DFT results

[DFT-r2SCAN] HfZrMoAu (P4mm): principal component of the electric field gradient at the gold site = -23.4 ×10²¹ V/m², asymmetry parameter η of the Au EFG tensor = 0.00, Au NQCC (absolute value) = 310 MHz, highest pure quadrupole resonance frequency of gold = 155 MHz
[DFT-r2SCAN] AuScSnS3 (Pnma): principal component of the electric field gradient at the gold site = -46.6 ×10²¹ V/m², asymmetry parameter η of the Au EFG tensor = 0.00, Au NQCC (absolute value) = 616 MHz, highest pure quadrupole resonance frequency of gold = 308 MHz
[DFT-r2SCAN] tetragonal Ga2La5Sb (I4/mcm): principal component of the electric field gradient at the gallium site = 5.44 ×10²¹ V/m², asymmetry parameter η of the Ga EFG tensor = 0.90, Ga NQCC (absolute value) = 22.5 MHz, highest pure quadrupole resonance frequency of gallium = 12.7 MHz
[DFT-r2SCAN] orthorhombic HgCaLi (Cmcm): principal component of the electric field gradient at the mercury site = -2.45 ×10²¹ V/m², asymmetry parameter η of the Hg EFG tensor = 0.79, Hg NQCC (absolute value) = 22.9 MHz, highest pure quadrupole resonance frequency of mercury = 12.6 MHz